Relaxed structures from a DFT study of Be on Ga's site next to O on N's site in GaN (P63mc)

They can include metastable forms and reference structures, such as a clean host or a free molecule. Learned potentials proposed many of the starting structures, and made any amorphous part.

A periodic cell (BeGa77N77O), relaxed in HSE06:
156
Lattice="11.1469 -2.7582 5.178 -1.5924 -8.2745 10.356 6.3697 -5.5163 -10.356" pbc="T T T"
N 7.95 -6.421 -8.407
Ga 6.371 -7.359 -7.767
N 6.372 -7.357 -5.813
N 9.562 -7.351 -5.816
N 12.77 -7.347 -5.811
N 4.78 -4.595 -5.812
Ga 6.365 -9.2 -5.176
Ga 4.779 -6.44 -5.173
Ga 7.965 -6.441 -5.173
Ga 11.165 -6.435 -5.184
N 6.362 -9.2 -3.223
N 9.555 -9.194 -3.228
N 12.744 -9.192 -3.227
N 15.938 -9.179 -3.23
N 4.777 -6.436 -3.222
N 7.961 -6.439 -3.222
N 11.153 -6.436 -3.228
N 3.184 -3.674 -3.222
N 6.369 -3.677 -3.222
Ga 4.774 -10.133 -2.573
Ga 7.96 -10.114 -2.592
Ga 11.148 -10.111 -2.592
Ga 14.338 -10.11 -2.595
Ga 6.367 -7.364 -2.584
Ga 9.558 -7.356 -2.591
Ga 12.746 -7.353 -2.596
Ga 15.9 -7.37 -2.575
Ga 4.775 -4.597 -2.585
Ga 7.961 -4.6 -2.585
N 6.253 -12.806 -0.616
N 4.776 -10.247 -0.617
N 7.961 -10.113 -0.64
N 11.146 -10.112 -0.639
N 14.335 -10.113 -0.64
N 3.194 -7.386 -0.633
N 6.359 -7.384 -0.63
N 9.554 -7.356 -0.638
N 12.743 -7.354 -0.64
N 4.77 -4.598 -0.632
N 7.956 -4.605 -0.633
N 11.145 -4.596 -0.636
N 3.163 -1.818 -0.63
Be 4.776 -11.954 -0.329
Ga 7.894 -11.951 -0.017
Ga 11.128 -11.952 -0.005
Ga 14.329 -11.955 0
Ga 3.217 -9.253 -0.017
Ga 6.335 -9.252 -0.017
Ga 9.548 -9.198 -0.004
Ga 12.74 -9.196 -0.003
Ga 7.952 -6.451 -0.002
Ga 4.774 -6.446 -0.003
Ga 11.146 -6.437 -0.003
Ga 14.329 -6.432 0.005
Ga 3.175 -3.666 -0.002
Ga 6.365 -3.678 0.002
Ga 9.55 -3.678 0.002
Ga 1.558 -0.863 -0.016
N 11.139 -11.953 1.949
N 7.94 -11.95 1.948
N 3.192 -9.214 1.948
N 6.361 -9.212 1.948
N 1.595 -6.442 1.949
N 9.553 -14.709 1.954
N 14.333 -11.958 1.953
N 9.551 -9.196 1.951
N 12.742 -9.197 1.952
N 4.775 -6.439 1.953
N 7.959 -6.439 1.953
N 11.147 -6.438 1.95
N 3.181 -3.674 1.953
N 6.368 -3.677 1.954
N 9.554 -3.673 1.955
O 4.777 -11.952 2.066
Ga 6.393 -12.886 2.603
Ga 9.548 -12.869 2.582
Ga 12.736 -12.872 2.585
Ga 4.777 -10.085 2.603
Ga 7.962 -10.112 2.587
Ga 11.147 -10.114 2.586
Ga 14.333 -10.122 2.592
Ga 3.185 -7.362 2.583
Ga 6.369 -7.359 2.583
Ga 9.555 -7.355 2.587
Ga 12.739 -7.358 2.589
Ga 1.592 -4.601 2.587
Ga 4.776 -4.596 2.587
Ga 7.965 -4.594 2.59
Ga 11.146 -4.597 2.587
Ga 3.182 -1.835 2.584
Ga 6.374 -1.837 2.591
N 6.367 -12.871 4.544
N 9.554 -12.87 4.537
N 12.739 -12.872 4.536
N 1.591 -10.112 4.542
N 4.778 -10.114 4.544
N 7.962 -10.113 4.541
N 11.148 -10.115 4.539
N 3.186 -7.356 4.539
N 9.557 -7.354 4.54
N 12.742 -7.364 4.542
N 6.375 -7.349 4.538
N 1.593 -4.598 4.541
N 4.784 -4.593 4.541
N 7.985 -4.574 4.544
N 11.149 -4.6 4.538
N 14.447 -15.564 4.562
Ga 12.806 -14.71 5.161
Ga 4.778 -11.951 5.186
Ga 7.966 -11.951 5.18
Ga 11.153 -11.956 5.172
Ga 3.181 -9.192 5.183
Ga 6.375 -9.188 5.18
Ga 9.558 -9.193 5.174
Ga 12.749 -9.209 5.172
Ga 1.589 -6.438 5.179
Ga 4.778 -6.433 5.176
Ga 7.971 -6.42 5.172
Ga 11.15 -6.433 5.174
Ga 3.187 -3.677 5.174
Ga 6.382 -3.671 5.174
Ga 9.589 -3.622 5.161
N 12.761 -14.708 7.125
N 7.96 -11.955 7.13
N 11.148 -11.956 7.127
N 3.182 -9.193 7.133
N 6.368 -9.192 7.13
N 9.554 -9.195 7.127
N 1.584 -6.438 7.132
N 4.773 -6.436 7.131
N 7.963 -6.43 7.126
N 11.148 -6.436 7.128
Ga 9.555 -12.871 7.767
Ga 12.737 -12.871 7.767
Ga 1.585 -10.107 7.773
Ga 4.775 -10.11 7.771
Ga 7.96 -10.114 7.764
Ga 11.147 -10.115 7.761
Ga 3.176 -7.352 7.77
Ga 6.368 -7.351 7.766
Ga 9.554 -7.355 7.761
Ga -0.018 -7.346 7.784
N 4.77 -10.111 9.723
N 7.956 -10.116 9.713
N 11.147 -10.114 9.711
N 6.36 -7.353 9.72
N 9.551 -7.354 9.712
N 3.152 -7.348 9.724
Ga 9.551 -9.196 10.344
Ga 11.144 -11.948 10.359
Ga 3.173 -9.188 10.355
Ga 6.367 -9.195 10.358
N 11.144 -11.946 12.312
N 6.374 -9.197 12.311
N 9.552 -9.195 12.282
Ga 7.976 -10.105 12.961

A periodic cell (BeGa77N77O), relaxed in DD-r2SCAN (18.4% exact exchange):
156
Lattice="11.0986 -2.7462 5.1569 -1.5855 -8.2385 10.3138 6.342 -5.4924 -10.3138" pbc="T T T"
N 7.916 -6.392 -8.372
Ga 6.344 -7.327 -7.734
N 6.345 -7.325 -5.789
N 9.521 -7.319 -5.792
N 12.714 -7.314 -5.786
N 4.761 -4.574 -5.789
Ga 6.338 -9.159 -5.153
Ga 4.759 -6.411 -5.151
Ga 7.931 -6.412 -5.152
Ga 11.117 -6.406 -5.161
N 6.335 -9.159 -3.209
N 9.514 -9.153 -3.214
N 12.689 -9.151 -3.213
N 15.87 -9.139 -3.216
N 4.757 -6.407 -3.209
N 7.926 -6.41 -3.209
N 11.105 -6.407 -3.214
N 3.171 -3.658 -3.208
N 6.341 -3.66 -3.208
Ga 4.754 -10.088 -2.56
Ga 7.926 -10.069 -2.58
Ga 11.1 -10.067 -2.58
Ga 14.276 -10.065 -2.583
Ga 6.34 -7.331 -2.572
Ga 9.517 -7.323 -2.579
Ga 12.691 -7.32 -2.584
Ga 15.832 -7.337 -2.566
Ga 4.754 -4.577 -2.573
Ga 7.926 -4.579 -2.573
N 6.23 -12.751 -0.611
N 4.756 -10.198 -0.612
N 7.927 -10.068 -0.637
N 11.098 -10.067 -0.635
N 14.274 -10.068 -0.636
N 3.18 -7.353 -0.629
N 6.332 -7.35 -0.627
N 9.513 -7.324 -0.634
N 12.688 -7.321 -0.637
N 4.75 -4.577 -0.629
N 7.922 -4.584 -0.629
N 11.097 -4.575 -0.632
N 3.15 -1.81 -0.626
Be 4.756 -11.901 -0.314
Ga 7.862 -11.899 -0.015
Ga 11.08 -11.9 -0.004
Ga 14.267 -11.902 0.001
Ga 3.202 -9.21 -0.015
Ga 6.309 -9.209 -0.015
Ga 9.507 -9.157 -0.003
Ga 12.685 -9.155 -0.002
Ga 4.754 -6.417 -0.001
Ga 7.918 -6.422 -0.001
Ga 11.098 -6.408 -0.001
Ga 14.268 -6.404 0.006
Ga 6.338 -3.662 0.003
Ga 9.509 -3.661 0.004
Ga 3.162 -3.65 -0.001
Ga 1.553 -0.86 -0.014
N 9.511 -14.645 1.947
N 7.906 -11.897 1.941
N 11.091 -11.9 1.942
N 14.272 -11.905 1.946
N 3.178 -9.173 1.941
N 6.334 -9.171 1.941
N 9.511 -9.155 1.944
N 12.687 -9.157 1.945
N 1.589 -6.414 1.942
N 4.755 -6.41 1.945
N 7.925 -6.41 1.946
N 11.1 -6.409 1.943
N 3.167 -3.658 1.946
N 6.341 -3.661 1.947
N 9.513 -3.657 1.949
O 4.756 -11.9 2.053
Ga 6.365 -12.829 2.591
Ga 9.507 -12.812 2.573
Ga 12.681 -12.816 2.576
Ga 7.929 -10.068 2.578
Ga 11.099 -10.069 2.576
Ga 14.272 -10.077 2.582
Ga 4.756 -10.041 2.591
Ga 3.172 -7.329 2.574
Ga 6.342 -7.326 2.574
Ga 9.514 -7.323 2.577
Ga 12.684 -7.325 2.58
Ga 1.586 -4.581 2.578
Ga 4.756 -4.576 2.578
Ga 7.93 -4.573 2.581
Ga 11.098 -4.576 2.578
Ga 3.168 -1.827 2.575
Ga 6.347 -1.828 2.582
N 14.381 -15.498 4.545
N 6.339 -12.814 4.524
N 9.512 -12.813 4.519
N 12.683 -12.815 4.519
N 1.585 -10.067 4.525
N 4.758 -10.07 4.524
N 7.928 -10.068 4.523
N 11.1 -10.071 4.521
N 3.172 -7.324 4.521
N 6.348 -7.317 4.521
N 9.516 -7.321 4.522
N 12.687 -7.331 4.524
N 1.586 -4.577 4.524
N 4.763 -4.572 4.523
N 7.95 -4.554 4.527
N 11.101 -4.579 4.521
Ga 12.75 -14.645 5.141
Ga 9.547 -3.607 5.142
Ga 4.758 -11.899 5.165
Ga 7.931 -11.899 5.159
Ga 11.104 -11.904 5.152
Ga 3.168 -9.151 5.163
Ga 9.517 -9.152 5.154
Ga 12.694 -9.168 5.153
Ga 6.347 -9.147 5.159
Ga 1.582 -6.41 5.159
Ga 4.758 -6.405 5.156
Ga 7.937 -6.392 5.152
Ga 11.102 -6.405 5.154
Ga 3.174 -3.66 5.155
Ga 6.354 -3.654 5.154
N 12.706 -14.643 7.098
N 7.926 -11.902 7.102
N 11.1 -11.903 7.099
N 3.169 -9.153 7.105
N 6.34 -9.151 7.101
N 9.512 -9.155 7.099
N 1.577 -6.41 7.104
N 4.753 -6.407 7.102
N 7.929 -6.402 7.098
N 11.1 -6.408 7.1
Ga 9.513 -12.815 7.737
Ga 12.682 -12.814 7.736
Ga 1.579 -10.062 7.742
Ga 4.755 -10.066 7.74
Ga 7.926 -10.069 7.734
Ga 11.099 -10.071 7.731
Ga 3.163 -7.319 7.74
Ga 6.341 -7.318 7.736
Ga 9.513 -7.322 7.731
Ga -0.017 -7.313 7.755
N 4.75 -10.066 9.684
N 7.922 -10.071 9.674
N 11.099 -10.069 9.673
N 3.14 -7.315 9.685
N 6.333 -7.321 9.681
N 9.51 -7.322 9.673
Ga 11.096 -11.895 10.318
Ga 6.34 -9.154 10.317
Ga 9.51 -9.155 10.304
Ga 3.16 -9.148 10.314
N 9.511 -9.155 12.234
N 11.096 -11.893 12.263
N 6.347 -9.156 12.262
Ga 7.941 -10.061 12.911

A periodic cell (BeGa77N77O), relaxed in r2SCAN:
156
Lattice="11.1433 -2.7573 5.1844 -1.5919 -8.2718 10.3687 6.3676 -5.5145 -10.3687" pbc="T T T"
N 7.948 -6.419 -8.418
Ga 6.369 -7.357 -7.774
N 6.371 -7.355 -5.821
N 9.559 -7.348 -5.824
N 12.766 -7.344 -5.818
N 4.781 -4.592 -5.823
Ga 6.363 -9.196 -5.179
Ga 4.778 -6.437 -5.178
Ga 7.963 -6.438 -5.179
Ga 11.162 -6.432 -5.188
N 6.36 -9.197 -3.226
N 9.552 -9.19 -3.232
N 12.74 -9.188 -3.231
N 15.934 -9.176 -3.234
N 4.776 -6.433 -3.227
N 7.958 -6.436 -3.227
N 11.15 -6.433 -3.232
N 3.184 -3.673 -3.227
N 6.367 -3.675 -3.227
Ga 4.773 -10.13 -2.57
Ga 7.958 -10.11 -2.592
Ga 11.145 -10.107 -2.593
Ga 14.333 -10.106 -2.596
Ga 6.365 -7.36 -2.586
Ga 9.555 -7.353 -2.592
Ga 15.895 -7.367 -2.58
Ga 12.742 -7.35 -2.596
Ga 4.774 -4.595 -2.586
Ga 7.958 -4.597 -2.586
N 6.252 -12.801 -0.612
N 4.775 -10.243 -0.612
N 7.959 -10.109 -0.641
N 11.143 -10.108 -0.639
N 14.331 -10.109 -0.64
N 3.193 -7.382 -0.634
N 6.358 -7.38 -0.632
N 9.551 -7.353 -0.639
N 12.739 -7.351 -0.641
N 4.769 -4.595 -0.633
N 7.954 -4.602 -0.634
N 11.142 -4.594 -0.636
N 3.163 -1.817 -0.631
Be 4.775 -11.949 -0.297
Ga 14.325 -11.95 0.003
Ga 7.893 -11.948 -0.015
Ga 11.125 -11.948 -0.003
Ga 3.216 -9.248 -0.015
Ga 6.333 -9.247 -0.015
Ga 9.545 -9.194 -0.002
Ga 12.736 -9.192 -0.001
Ga 4.773 -6.443 -0.001
Ga 7.95 -6.448 0
Ga 11.143 -6.434 -0.001
Ga 14.325 -6.429 0.006
Ga 3.175 -3.664 0
Ga 6.363 -3.677 0.004
Ga 9.547 -3.676 0.006
Ga 1.56 -0.863 -0.014
N 7.938 -11.945 1.949
N 3.19 -9.209 1.95
N 6.36 -9.208 1.95
N 9.55 -14.704 1.956
N 14.33 -11.954 1.957
O 4.776 -11.948 2.041
N 11.136 -11.948 1.951
N 9.549 -9.192 1.953
N 12.738 -9.194 1.954
N 1.595 -6.439 1.951
N 4.774 -6.436 1.955
N 7.957 -6.436 1.955
N 11.144 -6.435 1.953
N 3.18 -3.672 1.955
N 6.366 -3.676 1.957
N 9.551 -3.671 1.959
Ga 6.392 -12.882 2.604
Ga 9.546 -12.864 2.587
Ga 12.732 -12.867 2.591
Ga 4.775 -10.08 2.604
Ga 7.961 -10.108 2.592
Ga 11.143 -10.11 2.591
Ga 14.329 -10.118 2.597
Ga 3.184 -7.358 2.589
Ga 6.367 -7.355 2.588
Ga 9.552 -7.352 2.592
Ga 12.736 -7.355 2.594
Ga 1.592 -4.599 2.593
Ga 4.775 -4.594 2.592
Ga 7.962 -4.591 2.596
Ga 11.143 -4.595 2.593
Ga 3.181 -1.834 2.59
Ga 6.373 -1.835 2.597
N 6.364 -12.865 4.545
N 9.551 -12.865 4.542
N 12.735 -12.867 4.542
N 1.591 -10.107 4.548
N 4.777 -10.111 4.545
N 7.96 -10.109 4.546
N 11.145 -10.111 4.544
N 3.185 -7.353 4.545
N 9.554 -7.351 4.545
N 12.738 -7.36 4.547
N 6.373 -7.346 4.544
N 1.593 -4.596 4.548
N 4.782 -4.591 4.547
N 11.145 -4.598 4.544
N 14.443 -15.559 4.572
N 7.982 -4.573 4.55
Ga 12.802 -14.705 5.169
Ga 11.149 -11.952 5.181
Ga 4.777 -11.947 5.193
Ga 7.963 -11.947 5.187
Ga 3.181 -9.189 5.19
Ga 6.373 -9.184 5.187
Ga 9.555 -9.189 5.183
Ga 12.745 -9.205 5.181
Ga 1.588 -6.436 5.188
Ga 4.777 -6.431 5.185
Ga 7.969 -6.418 5.18
Ga 11.147 -6.431 5.182
Ga 3.186 -3.675 5.183
Ga 6.38 -3.669 5.182
Ga 9.585 -3.621 5.17
N 12.756 -14.702 7.134
N 7.957 -11.95 7.138
N 11.144 -11.951 7.136
N 3.182 -9.19 7.141
N 6.366 -9.188 7.138
N 9.551 -9.192 7.136
N 1.583 -6.436 7.142
N 4.772 -6.433 7.139
N 7.961 -6.428 7.135
N 11.145 -6.434 7.137
Ga 9.552 -12.866 7.779
Ga 12.733 -12.866 7.778
Ga 1.586 -10.103 7.784
Ga 4.774 -10.106 7.782
Ga 7.958 -10.11 7.776
Ga 11.143 -10.111 7.774
Ga 9.551 -7.352 7.774
Ga -0.018 -7.342 7.8
Ga 3.176 -7.349 7.782
Ga 6.367 -7.348 7.778
N 4.769 -10.107 9.735
N 7.954 -10.112 9.725
N 11.143 -10.11 9.724
N 6.359 -7.351 9.732
N 9.548 -7.352 9.724
N 3.152 -7.345 9.736
Ga 11.14 -11.943 10.375
Ga 3.173 -9.185 10.37
Ga 6.366 -9.191 10.374
Ga 9.548 -9.192 10.361
N 11.141 -11.94 12.328
N 6.373 -9.193 12.327
N 9.549 -9.192 12.299
Ga 7.974 -10.101 12.983
